DFT results

Q: What does transition-state theory on r²SCAN+rVV10 give for the reaction RuCp2 → C10H9Ru* + H* (by C-H scission, on the surface's metal atoms; RuCp2 = bis(cyclopentadienyl)ruthenium) at a full inhibitor layer of acetic acid (bound by AcOH → C2H3O2* + ½ H2; 5.6 per nm²), less one molecule per cell, on bare TiN(100) (1.78 nm² cell, gas at 10 Pa) (remark: not checked against measurements; from a constrained structure, not a true saddle; other bonds change too; with estimated vibrations)?
A: The log10 of the reverse rate constant in s⁻¹ at 250 °C is 12.5.

Q: What does transition-state theory on ωB97M-V//r²SCAN+rVV10 give for the reaction O-H* + Hf(MeCp)2Me2 → O-Hf(MeCp)2Me* + CH4 (Hf(MeCp)2Me2 = dimethylbis(methylcyclopentadienyl)hafnium) at a full inhibitor layer of (dimethylamino)trimethylsilane (bound by SiMe3(NMe2) + H* → SiC3H9* + C2H7N; 2.5 per nm²), less one molecule per cell, on a-HfO$_2$ with an OH site density of 6.7 sites/nm² (in-plane cell area 1.19 nm², pressure of the gas 10 Pa) (remark: not checked against measurements; one patch of a glass that a learned potential made; other bonds change too; with estimated vibrations)?
A: The log10 of the reverse rate constant in s⁻¹ at 250 °C is -17.8, the E$_a$,des of the gaseous product at 250 °C (Arrhenius) is 0.08 eV and the log10 k$_{des}$ (k$_{des}$ in s⁻¹) for the gaseous product at 250 °C is 12.2.

Q: What does transition-state theory on ωB97M-V//r²SCAN+rVV10 give for the reaction O-H* + SiH(NMe2)3 → O-SiH(NMe2)2* + HNMe2 (SiH(NMe2)3 = tris(dimethylamino)silane) at a full inhibitor layer of (dimethylamino)trimethylsilane (bound by SiMe3(NMe2) + H* → SiC3H9* + C2H7N; 2.8 per nm²), less one molecule per cell, on amorphous SiO2 with 4.1 OH per nm² (1.45 nm² cell, gas at 10 Pa) (remark: not checked against measurements; a higher saddle may lie on the way; an unconfirmed saddle; one patch of a glass that a learned potential made; the by-product is still bonded; the slab has a lower form; with estimated vibrations)?
A: The log10 of the reverse rate constant in s⁻¹ at 250 °C is 7.4.

Q: What does transition-state theory on r²SCAN+rVV10 give for the reaction [C4H9O3P]H* + MoO2Cl2 → [C4H9O3P]MoO2Cl* + HCl at a full inhibitor layer of butylphosphonic acid (bound by BuPO3H2 + OH* → PC4H10O3* + H2O; 3.4 per nm²) on amorphous MoO$_3$, OH coverage 4.1 nm⁻² (native MoOx model) (in-plane cell area 1.46 nm², pressure of the gas 10 Pa) (remark: not checked against measurements; a chelated product may be lower; from a constrained structure, not a true saddle; one patch of a glass that a learned potential made; with estimated vibrations)?
A: The log10 of the reverse rate constant in s⁻¹ at 400 °C is 11.9.

Task: estimate the transition-state theory on r²SCAN+rVV10 result for the reaction C5H9O* → C4H9* + CO* at a full inhibitor layer of pivalic acid (bound by tBuCOOH → C5H9O* + O* + ½ H2; 2.6 per nm²) on bare (110) face of molybdenum (in-plane cell area 1.54 nm²) (remark: this method missed its lab check on layers' densities and losses; the products may lie far above their lowest places).
Answer: log10 of the reverse rate constant in s⁻¹ at 250 °C 12.9

Task: estimate the transition-state theory on r²SCAN+rVV10 result for the reaction C4H11N* → C4H8 + H2N* + H* at a full inhibitor layer of butylamine (bound by BuNH2 → C4H11N*; 1.7 per nm²) on non-crystalline Si$_3$N$_4$ with 4.3 surface NH$_2$ and 4.3 surface NH per square nanometer (in-plane cell area 1.16 nm²) (remark: this method missed its lab check on layers' densities and losses; its edge-sharing tetrahedra may be unusually reactive; one patch of a glass that a learned potential made; other bonds change too; the slab has a lower form).
Answer: log10 of the reverse rate constant in s⁻¹ at 250 °C -6.8, E$_a$,des of the gaseous product at 250 °C (Arrhenius) 0.37 eV, log10 of the frequency factor for desorption of the gaseous product in s⁻¹ at 250 °C 16.1 and log10 k$_{des}$ (k$_{des}$ in s⁻¹) for the gaseous product at 250 °C 12.5

Q: What does transition-state theory on rev-vdW-DF2//r²SCAN+rVV10 give for the reaction [C5H7O2]* + AlMe2(OiPr) → Me* + [C5H7O2]AlMe(OiPr)* (AlMe2(OiPr) = isopropoxodimethylaluminium) at a full inhibitor layer of acetylacetone (enol) (bound by Hacac → C5H7O2* + ½ H2; 2.7 per nm²) on bare (111) face of copper (in-plane cell area 1.48 nm², pressure of the gas 10 Pa) (remark: not checked against measurements; a product has no bond to the surface, and might desorb; from a constrained structure, not a true saddle; with estimated vibrations)?
A: The log10 of the reverse rate constant in s⁻¹ at 250 °C is 2.6.

Task: estimate the transition-state theory on rev-vdW-DF2//r²SCAN+rVV10 result for the reaction C2H5O* + H2O → EtOH + OH* at a full inhibitor layer of ethanol (bound by EtOH → C2H5O* + ½ H2; 5.7 per nm²) on bare (0001) face of ruthenium (in-plane cell area 1.57 nm², pressure of the gas 10 Pa) (remark: r2SCAN+rVV10 missed its lab check on layers' densities and losses; a barrierless path may exist).
Answer: log10 of the reverse rate constant in s⁻¹ at 250 °C 13.0 and log10 of the probability of reaction per gas-surface collision at 250 °C -2.4

Task: estimate the transition-state theory on r²SCAN+rVV10 result for the reaction MoCl5 → MoCl4* + Cl* at a full inhibitor layer of p-toluidine (bound by toluidine → C7H8N* + ½ H2; 2.0 per nm²), less one molecule per cell, on bare (110) face of tungsten (in-plane cell area 1.48 nm², pressure of the gas 10 Pa) (remark: not checked against measurements; from a constrained structure, not a true saddle; other bonds change too; with estimated vibrations).
Answer: log10 of the reverse rate constant in s⁻¹ at 400 °C 11.1

Q: What does transition-state theory on rev-vdW-DF2//r²SCAN+rVV10 give for the reaction O-H* + HfCp(OMe)3 → O-Hf(OMe)3* + CpH (HfCp(OMe)3 = (cyclopentadienyl)trimethoxohafnium) on hydroxylated monoclinic ZrO$_2$ ($\bar{1}$11) surface with a bridging OH density of 4.5 nm⁻² (in-plane cell area 1.33 nm², pressure of the gas 10 Pa) (remark: this method missed its lab check on sticking probabilities)?
A: The log10 of the reverse rate constant in s⁻¹ at 250 °C is 6.0 and the log10 of the probability of reaction per gas-surface collision at 250 °C is 0.0.

Q: What does transition-state theory on rev-vdW-DF2//r²SCAN+rVV10 give for the reaction [C2H3O2]* + HfCl4 → Cl* + [C2H3O2]HfCl3* at a full inhibitor layer of acetic acid (bound by AcOH → C2H3O2* + ½ H2; 6.8 per nm²) on bare (0001) face of cobalt (in-plane cell area 1.47 nm², pressure of the gas 10 Pa) (remark: not checked against measurements; from a constrained structure, not a true saddle; the top may be a constrained point on the way into the layer; with estimated vibrations)?
A: The log10 of the reverse rate constant in s⁻¹ at 250 °C is 6.9 and the log10 of the forward rate per site in s⁻¹ at 250 °C, ignoring the reverse reaction is 3.8.

Q: What does transition-state theory on optB88-vdW//r²SCAN+rVV10 give for the reaction O-H* + RuO4 → O-RuO3(OH)* on disordered RuO$_2$ on Ru(0001) with an OH density of 3.8 nm⁻² (ruthenium native-oxide model) (in-plane cell area 1.57 nm², pressure of the gas 10 Pa) (remark: r2SCAN+rVV10 missed its lab check on sticking probabilities; its electronic state is in doubt; one patch of a glass that a learned potential made; other bonds change too)?
A: The log10 of the reverse rate constant in s⁻¹ at 250 °C is 3.8.

Task: estimate the transition-state theory on optB88-vdW//r²SCAN+rVV10 result for the reaction [C4H12NSi]H* + MoO2Cl2 → [C4H12NSi]MoO2Cl* + HCl at a full inhibitor layer of bis(dimethylamino)dimethylsilane (bound by SiMe2(NMe2)2 + 2 H* → SiC4H13N* + C2H7N; 2.0 per nm²) on amorphous WO$_3$ with 4.1 OH/nm² (model of the native oxide on W) (in-plane cell area 1.46 nm², pressure of the gas 10 Pa) (remark: not checked against measurements; a product has no bond to the surface, and might desorb; from a constrained structure, not a true saddle; one patch of a glass that a learned potential made; other bonds change too; the reference layer relaxed to a lower form; with estimated vibrations).
Answer: log10 of the reverse rate constant in s⁻¹ at 400 °C 8.5

Q: What does transition-state theory on optB88-vdW//r²SCAN+rVV10 give for the reaction O-H* + MoO2Cl2 → O-MoO2Cl* + HCl on a-Ta$_2$O$_5$ with an OH site density of 4.7 sites/nm² (in-plane cell area 1.27 nm², pressure of the gas 10 Pa) (remark: r2SCAN+rVV10 missed its lab check on sticking probabilities; a higher saddle may lie on the way; a lower path may exist; a proton moves first, over the path's highest saddle; one patch of a glass that a learned potential made; other bonds change too; the slab has a lower form; with estimated vibrations)?
A: The log10 of the reverse rate constant in s⁻¹ at 250 °C is 12.1 and the log10 of the probability of reaction per gas-surface collision at 250 °C is 0.0.

Task: estimate the transition-state theory on optB88-vdW//r²SCAN+rVV10 result for the reaction MoO2Cl2 → MoO2Cl* + Cl* at a full inhibitor layer of aniline (bound by aniline → C6H6N* + H*; 4.5 per nm²) on clean C54-TiSi$_2$(001) (in-plane cell area 1.57 nm², pressure of the gas 10 Pa) (remark: not checked against measurements; from a constrained structure, not a true saddle; other bonds change too; the slab has a lower form; the top may be a constrained point on the way into the layer; with estimated vibrations).
Answer: log10 of the reverse rate constant in s⁻¹ at 400 °C 4.6

Task: estimate the transition-state theory on r²SCAN+rVV10 result for the reaction O-H* + MoF6 → O-MoF5* + HF on Cu2O(100) with 5.6 bridging OH per nm² (a model of copper's native oxide) (1.43 nm² cell, gas at 10 Pa) (remark: this method missed its lab check on sticking probabilities; a spin crossing wasn't calculated).
Answer: log10 of the reverse rate constant in s⁻¹ at 250 °C 2.0 and log10 of the probability of reaction per gas-surface collision at 250 °C 0.0